Relaxed structures from a DFT study of B on Si's site at the Si core of the 30° Shockley partial in SiC (F-43m)

They can include metastable forms and reference structures, such as a clean host or a free molecule. Learned potentials proposed many of the starting structures, and made any amorphous part.

The defect in the dipole's cell (BC288Si287, charge -1), relaxed in r2SCAN:
576
Lattice="16.4965 -15.1155 0.7512 15.6266 15.1155 -0.6638 0 0 12.3218" pbc="T T T"
C 9.607 7.229 -0.273
Si 20.35 5.341 -0.167
C 20.322 7.224 -0.172
Si 22.097 7.848 -0.228
Si 11.404 7.855 -0.189
C 11.423 9.749 -0.168
C 16.86 2.198 -0.055
Si 13.276 2.824 -0.091
Si 18.632 2.829 -0.08
C 13.224 4.71 -0.142
C 18.575 4.714 -0.124
Si 15.007 5.336 -0.121
C 14.987 7.224 -0.132
Si 16.769 7.849 -0.128
C 16.771 9.736 -0.103
Si 13.218 10.373 -0.107
Si 18.549 10.359 -0.123
C 18.568 12.246 -0.071
Si 11.669 0.299 0.041
Si 16.943 0.313 0.031
C 13.266 12.263 -0.037
Si 15.064 12.899 -0.018
C 9.975 -0.364 0.116
Si 9.988 -2.256 0.229
Si 20.644 -2.171 0.178
C 22.52 -5.332 0.317
C 24.322 -2.76 0.332
Si 8.253 -4.821 0.367
Si 24.315 -4.676 0.387
C 8.273 -2.998 0.361
C 6.464 -5.397 0.453
Si 4.705 -2.237 0.548
Si 26.145 -2.164 0.652
C 4.734 -0.339 0.659
Si 3.045 0.317 0.744
C 31.679 -0.321 0.844
C 26.298 -0.281 0.949
Si 29.921 0.319 0.896
C 3.234 2.209 0.914
Si 5.056 2.82 0.975
C 24.686 2.387 1.144
Si 26.47 2.893 1.113
C 5.097 4.713 1.058
C 26.542 4.765 1.168
Si 6.903 5.32 1.189
Si 8.708 7.875 1.241
C 7.368 -0.504 1.26
C 8.785 2.144 1.318
C 10.525 4.701 1.329
Si 23.011 5.351 1.259
C 22.987 7.238 1.289
Si 10.567 2.809 1.385
Si 21.313 2.844 1.371
C 15.905 4.71 1.427
C 21.238 4.728 1.365
Si 12.315 5.334 1.382
Si 17.683 5.337 1.416
C 12.304 7.225 1.365
C 17.659 7.223 1.408
Si 19.436 7.846 1.378
Si 14.093 7.852 1.406
C 14.105 9.742 1.432
C 19.43 9.729 1.399
Si 15.892 10.369 1.448
C 23.095 -0.308 1.488
Si 19.612 0.328 1.546
Si 24.717 0.581 1.549
C 14.184 2.195 1.473
C 19.535 2.209 1.459
Si 15.959 2.825 1.473
C 15.931 12.26 1.51
Si 17.718 12.893 1.497
C 12.527 -0.326 1.619
C 17.852 -0.315 1.583
Si 9.001 0.267 1.571
Si 14.284 0.309 1.583
C 14.396 -12.901 1.692
Si 16.177 -12.272 1.672
C 16.228 -10.382 1.731
Si 18.013 -9.755 1.742
Si 16.22 -4.718 1.738
C 16.176 -2.833 1.688
Si 12.61 -2.212 1.706
Si 17.948 -2.198 1.683
Si 12.679 -9.741 1.778
C 12.688 -7.858 1.797
C 18.031 -7.864 1.765
Si 14.46 -7.233 1.765
Si 19.818 -7.236 1.8
C 14.446 -5.347 1.753
C 19.812 -5.345 1.78
Si 10.886 -4.74 1.816
Si 21.599 -4.706 1.828
C 10.856 -2.855 1.781
C 21.561 -2.819 1.763
Si 7.359 -2.307 1.841
Si 23.338 -2.147 1.781
C 23.415 -7.885 1.919
Si 9.133 -7.259 1.893
C 9.124 -5.384 1.909
C 25.219 -5.33 1.964
Si 5.578 -4.769 2.008
C 5.589 -2.895 2.037
Si 27.024 -4.722 2.111
Si 5.796 0.271 2.115
C 27.063 -2.831 2.187
Si 28.878 -2.211 2.262
C 2.186 -0.326 2.278
Si 0.437 0.315 2.327
C 29.021 -0.318 2.414
Si 27.28 0.33 2.496
C 5.987 2.152 2.505
C 27.353 2.228 2.632
Si 25.656 5.38 2.727
Si 7.816 2.744 2.781
Si 23.897 2.944 2.777
C 7.812 4.663 2.767
C 23.876 4.799 2.814
Si 9.607 5.321 2.841
C 9.608 7.228 2.808
Si 22.1 7.854 2.845
C 22.166 2.226 2.938
C 13.221 4.707 2.939
Si 20.351 5.344 2.908
C 14.988 7.223 2.949
C 20.325 7.228 2.907
Si 11.403 7.856 2.892
C 11.419 9.752 2.913
Si 22.23 0.339 3.033
C 11.484 2.183 2.967
C 16.864 2.199 3.023
Si 13.27 2.819 2.991
Si 18.634 2.831 2.993
C 18.578 4.715 2.955
Si 15.006 5.335 2.959
Si 16.771 7.85 2.952
C 16.777 9.74 2.977
Si 13.215 10.374 2.975
Si 18.559 10.364 2.957
C 13.256 12.265 3.047
C 18.599 12.257 3.008
C 15.196 -0.32 3.128
C 20.49 -0.308 3.117
Si 11.587 0.301 3.134
Si 16.952 0.313 3.108
Si 15.053 12.899 3.065
C 17.055 -12.904 3.201
Si 13.507 -12.266 3.245
Si 18.851 -12.276 3.213
C 13.513 -2.84 3.245
C 18.857 -2.831 3.248
Si 15.275 -2.205 3.216
C 9.791 -0.344 3.216
C 13.562 -10.376 3.302
C 18.903 -10.384 3.283
Si 15.339 -9.751 3.28
Si 20.699 -9.763 3.338
C 15.353 -7.861 3.302
Si 11.799 -7.238 3.349
Si 17.133 -7.234 3.301
C 11.786 -5.358 3.341
C 17.121 -5.346 3.287
Si 13.552 -4.724 3.294
Si 18.902 -4.717 3.303
Si 9.944 -2.222 3.314
Si 20.633 -2.189 3.262
C 10.032 -7.867 3.41
C 20.72 -7.865 3.355
Si 22.515 -7.237 3.431
C 22.522 -5.329 3.397
C 24.332 -2.75 3.409
C 6.457 -5.38 3.532
Si 8.218 -4.742 3.452
Si 24.318 -4.673 3.466
C 8.18 -2.82 3.452
Si 4.767 -2.246 3.624
Si 26.175 -2.179 3.729
C 4.945 -0.351 3.715
Si 3.143 0.302 3.807
C 31.649 -0.321 3.93
Si 24.772 0.546 3.932
C 26.41 -0.315 4.041
Si 29.896 0.32 3.986
C 3.257 2.197 3.988
Si 5.07 2.809 4.048
C 5.102 4.708 4.131
Si 26.528 2.904 4.216
C 24.775 2.354 4.33
C 26.549 4.774 4.25
Si 6.905 5.319 4.266
Si 8.707 7.875 4.321
C 8.751 2.126 4.417
C 10.518 4.692 4.412
C 21.236 4.729 4.445
Si 22.997 5.384 4.368
C 12.302 7.222 4.445
C 22.983 7.254 4.375
C 19.517 2.206 4.545
Si 10.553 2.795 4.472
Si 21.277 2.845 4.478
C 15.907 4.71 4.507
Si 12.312 5.329 4.463
Si 17.684 5.336 4.495
C 17.659 7.221 4.488
Si 19.436 7.844 4.459
Si 14.093 7.85 4.485
C 14.105 9.741 4.511
C 19.429 9.726 4.483
Si 15.892 10.368 4.526
C 23.203 -0.268 4.59
Si 14.288 0.309 4.644
Si 19.597 0.322 4.639
C 14.187 2.195 4.55
Si 15.961 2.824 4.551
C 15.933 12.259 4.584
Si 17.72 12.894 4.569
C 12.534 -0.328 4.667
C 17.841 -0.317 4.668
C 14.382 -12.9 4.77
Si 16.169 -12.271 4.751
C 16.225 -10.38 4.811
Si 18.011 -9.752 4.823
C 18.03 -7.861 4.845
Si 14.463 -7.231 4.847
C 14.447 -5.346 4.836
Si 16.22 -4.719 4.82
C 10.857 -2.858 4.836
C 16.174 -2.833 4.771
C 21.576 -2.807 4.843
Si 12.611 -2.214 4.773
Si 17.943 -2.201 4.766
Si 8.929 0.26 4.823
Si 12.688 -9.735 4.86
C 12.691 -7.853 4.88
Si 19.819 -7.234 4.881
C 19.815 -5.341 4.861
Si 10.888 -4.74 4.883
Si 21.605 -4.7 4.909
Si 23.367 -2.133 4.869
C 23.415 -7.886 4.997
Si 9.136 -7.254 4.957
C 9.126 -5.384 4.955
C 25.218 -5.33 5.045
Si 5.575 -4.775 5.1
C 5.577 -2.905 5.15
Si 7.337 -2.3 5.102
Si 27.022 -4.723 5.198
C 27.058 -2.831 5.282
C 2.198 -0.324 5.322
Si 28.872 -2.206 5.352
Si 0.443 0.315 5.383
Si 5.719 0.288 5.368
C 28.997 -0.314 5.518
Si 27.236 0.341 5.604
C 5.955 2.177 5.604
C 7.34 -0.491 5.682
C 27.369 2.233 5.731
C 7.807 4.672 5.848
Si 25.654 5.386 5.812
Si 7.796 2.759 5.872
Si 23.898 2.909 5.894
C 23.88 4.781 5.891
Si 9.605 5.323 5.923
C 9.607 7.229 5.888
Si 22.095 7.854 5.933
C 11.502 2.185 6.046
C 22.163 2.227 6.016
C 13.225 4.71 6.019
C 18.575 4.713 6.037
Si 15.008 5.336 6.04
Si 20.347 5.342 5.994
C 14.988 7.223 6.029
C 20.323 7.223 5.989
Si 16.77 7.848 6.033
Si 11.404 7.855 5.972
C 11.422 9.749 5.993
Si 18.55 10.359 6.038
Si 22.269 0.348 6.103
C 16.858 2.197 6.107
Si 13.277 2.824 6.07
Si 18.626 2.829 6.082
C 16.772 9.736 6.058
Si 13.218 10.373 6.054
C 18.568 12.246 6.09
C 13.265 12.263 6.124
Si 15.063 12.899 6.143
C 15.178 -0.319 6.211
C 20.509 -0.302 6.182
Si 11.669 0.299 6.202
Si 16.941 0.312 6.192
C 17.055 -12.904 6.275
Si 13.517 -12.266 6.336
Si 18.854 -12.277 6.287
C 13.502 -2.836 6.327
C 18.86 -2.829 6.327
Si 15.267 -2.204 6.297
Si 20.637 -2.184 6.339
C 9.975 -0.364 6.277
C 13.564 -10.376 6.385
C 18.904 -10.385 6.358
Si 15.341 -9.75 6.363
Si 20.701 -9.767 6.415
C 15.355 -7.861 6.383
C 20.721 -7.869 6.434
Si 11.796 -7.233 6.431
Si 17.134 -7.234 6.383
C 11.777 -5.351 6.423
C 17.123 -5.346 6.368
Si 13.547 -4.721 6.375
Si 18.904 -4.716 6.384
Si 9.989 -2.255 6.39
C 10.023 -7.853 6.491
Si 22.515 -7.24 6.51
C 22.519 -5.332 6.478
Si 8.253 -4.819 6.528
Si 24.314 -4.677 6.548
C 8.274 -2.996 6.522
C 24.321 -2.759 6.494
C 6.464 -5.395 6.614
Si 4.706 -2.238 6.709
Si 26.146 -2.166 6.816
C 4.734 -0.339 6.819
Si 3.045 0.317 6.905
C 31.677 -0.321 7.005
C 26.296 -0.281 7.12
Si 29.919 0.319 7.058
C 3.234 2.209 7.074
Si 5.055 2.82 7.135
C 5.096 4.713 7.219
Si 26.514 2.895 7.304
C 26.543 4.768 7.331
C 7.368 -0.504 7.421
C 24.746 2.358 7.429
Si 6.902 5.32 7.35
Si 8.708 7.875 7.402
C 8.786 2.144 7.479
Si 10.567 2.809 7.546
C 10.525 4.701 7.49
C 21.238 4.727 7.527
Si 12.315 5.334 7.542
Si 22.999 5.381 7.455
C 12.304 7.225 7.526
C 22.984 7.252 7.458
Si 19.437 7.846 7.541
C 14.185 2.195 7.635
C 19.521 2.205 7.627
Si 15.96 2.825 7.637
Si 21.282 2.844 7.568
C 15.906 4.71 7.588
Si 17.684 5.337 7.579
C 17.659 7.222 7.569
Si 14.094 7.852 7.566
C 14.105 9.742 7.593
C 19.431 9.729 7.561
Si 15.892 10.369 7.609
C 17.849 -0.317 7.744
C 23.093 -0.307 7.656
Si 9.001 0.267 7.732
Si 14.284 0.309 7.744
Si 19.608 0.322 7.713
C 15.932 12.259 7.67
Si 17.718 12.893 7.658
Si 16.175 -12.273 7.834
C 16.175 -2.833 7.849
Si 17.946 -2.201 7.845
C 12.527 -0.325 7.781
Si 24.725 0.546 7.775
C 14.392 -12.901 7.856
C 16.227 -10.382 7.892
Si 18.013 -9.755 7.904
Si 12.685 -9.738 7.942
C 18.03 -7.864 7.926
Si 14.462 -7.232 7.927
C 14.446 -5.347 7.914
C 19.811 -5.346 7.942
Si 16.22 -4.719 7.899
C 10.856 -2.853 7.942
C 21.558 -2.821 7.924
Si 12.611 -2.211 7.868
Si 23.336 -2.152 7.947
C 12.69 -7.856 7.959
Si 19.818 -7.237 7.961
Si 10.887 -4.737 7.978
Si 21.598 -4.708 7.99
Si 7.359 -2.307 8.003
C 23.414 -7.885 8.08
Si 9.135 -7.252 8.06
C 9.125 -5.381 8.071
C 25.219 -5.33 8.125
Si 5.578 -4.77 8.171
C 5.59 -2.896 8.199
Si 27.024 -4.722 8.273
Si 5.796 0.271 8.275
C 27.063 -2.83 8.351
Si 28.878 -2.212 8.425
C 2.186 -0.326 8.438
Si 0.437 0.315 8.488
C 29.023 -0.319 8.578
Si 27.285 0.33 8.671
C 5.987 2.152 8.666
C 27.36 2.227 8.819
Si 7.816 2.744 8.941
C 7.812 4.663 8.927
Si 25.656 5.38 8.899
Si 23.897 2.942 9.039
C 23.876 4.798 8.981
Si 9.607 5.321 9.002
C 9.608 7.228 8.969
Si 22.1 7.853 9.02
C 11.485 2.183 9.129
C 22.166 2.224 9.104
C 13.221 4.707 9.1
C 18.578 4.715 9.118
Si 15.006 5.335 9.121
Si 20.352 5.343 9.08
C 14.988 7.223 9.109
C 20.325 7.227 9.07
Si 16.771 7.85 9.114
Si 11.403 7.856 9.053
C 16.777 9.74 9.138
C 11.419 9.752 9.074
Si 13.215 10.373 9.136
Si 18.559 10.364 9.119
Si 22.232 0.337 9.208
C 16.866 2.199 9.188
Si 13.27 2.819 9.153
Si 18.638 2.831 9.169
C 13.257 12.264 9.208
C 18.599 12.257 9.169
Si 15.054 12.898 9.225
C 15.196 -0.32 9.289
C 20.49 -0.309 9.28
Si 11.587 0.301 9.295
Si 16.953 0.313 9.272
C 17.055 -12.904 9.362
Si 13.511 -12.266 9.42
Si 18.851 -12.276 9.373
C 18.903 -10.384 9.445
Si 15.34 -9.751 9.443
C 17.12 -5.346 9.449
C 13.513 -2.84 9.407
C 18.856 -2.831 9.41
Si 15.275 -2.205 9.378
Si 20.632 -2.189 9.426
C 9.791 -0.344 9.377
C 13.563 -10.376 9.466
Si 20.699 -9.763 9.5
C 15.353 -7.861 9.463
C 20.72 -7.865 9.516
Si 11.799 -7.239 9.512
Si 17.133 -7.234 9.463
C 11.786 -5.358 9.503
Si 13.552 -4.724 9.455
Si 18.902 -4.717 9.465
Si 9.944 -2.222 9.476
C 10.031 -7.867 9.572
Si 22.515 -7.237 9.592
C 22.521 -5.329 9.559
Si 8.218 -4.742 9.616
Si 24.317 -4.673 9.628
C 8.18 -2.82 9.614
C 24.33 -2.75 9.571
C 6.457 -5.381 9.698
Si 4.767 -2.246 9.785
Si 26.173 -2.174 9.894
C 4.945 -0.351 9.876
Si 3.143 0.302 9.968
C 31.652 -0.322 10.091
Si 29.901 0.32 10.149
C 3.258 2.197 10.148
C 26.407 -0.311 10.21
Si 24.762 0.577 10.16
Si 5.071 2.809 10.209
C 5.103 4.708 10.292
Si 26.486 2.9 10.409
C 26.546 4.77 10.415
Si 6.905 5.319 10.427
C 22.986 7.238 10.544
Si 8.707 7.875 10.482
C 8.751 2.125 10.578
C 24.724 2.377 10.61
Si 10.553 2.795 10.633
C 10.518 4.692 10.573
C 21.236 4.728 10.607
Si 12.312 5.329 10.623
Si 23.01 5.352 10.564
C 12.302 7.222 10.606
C 17.658 7.222 10.649
Si 14.093 7.85 10.646
Si 19.435 7.845 10.622
C 19.428 9.727 10.644
C 14.186 2.195 10.712
C 19.536 2.209 10.714
Si 15.961 2.824 10.714
Si 21.317 2.846 10.674
C 15.906 4.71 10.668
Si 17.684 5.336 10.658
C 14.105 9.741 10.672
Si 15.892 10.368 10.687
C 15.933 12.259 10.745
Si 17.721 12.894 10.729
C 12.534 -0.329 10.828
C 17.845 -0.315 10.83
C 23.198 -0.274 10.758
Si 14.288 0.308 10.806
Si 19.603 0.328 10.805
C 14.39 -12.901 10.935
Si 16.173 -12.271 10.914
C 16.174 -2.833 10.932
Si 12.61 -2.215 10.935
Si 17.945 -2.198 10.928
C 16.226 -10.38 10.973
Si 18.012 -9.751 10.984
Si 12.682 -9.739 11.025
C 12.69 -7.856 11.042
C 18.031 -7.86 11.007
Si 14.461 -7.232 11.009
Si 19.819 -7.233 11.042
C 14.446 -5.347 10.997
C 19.815 -5.34 11.022
Si 10.887 -4.743 11.045
Si 16.22 -4.718 10.982
C 10.856 -2.86 10.997
C 21.575 -2.807 11.004
Si 23.364 -2.13 11.033
Si 8.929 0.259 10.984
Si 9.133 -7.262 11.123
C 9.125 -5.388 11.117
Si 21.604 -4.699 11.07
C 23.415 -7.886 11.158
C 25.218 -5.33 11.206
Si 5.574 -4.775 11.263
C 5.577 -2.904 11.311
Si 7.336 -2.3 11.264
Si 27.022 -4.722 11.358
C 27.058 -2.832 11.442
Si 28.872 -2.206 11.512
C 2.199 -0.324 11.483
Si 0.445 0.315 11.544
Si 5.719 0.288 11.529
C 29.003 -0.314 11.679
C 7.339 -0.492 11.843
Si 27.243 0.344 11.764
C 5.955 2.177 11.765
C 27.375 2.231 11.894
Si 7.796 2.759 12.032
C 7.807 4.672 12.009
Si 25.62 5.35 11.976
B 23.889 2.924 12.077
C 23.879 4.664 12.056
Si 9.605 5.323 12.084
C 11.501 2.185 12.207
C 22.276 2.275 12.174
C 20.523 -0.286 12.343
Si 22.29 0.394 12.262
C 17.059 -12.904 12.436
Si 18.855 -12.276 12.448
C 15.178 -0.319 12.372
Si 13.515 -12.266 12.497
C 13.565 -10.376 12.547
C 18.905 -10.385 12.519
Si 15.34 -9.75 12.523
C 15.355 -7.861 12.544
Si 17.134 -7.233 12.543
C 17.124 -5.344 12.529
Si 13.544 -4.724 12.536
Si 18.906 -4.712 12.545
C 13.502 -2.838 12.488
C 18.865 -2.823 12.488
Si 15.267 -2.205 12.458
Si 20.701 -9.767 12.576
C 20.721 -7.868 12.595
Si 11.787 -7.244 12.592
C 11.774 -5.357 12.584
C 10.015 -7.871 12.653
Si 22.515 -7.239 12.671
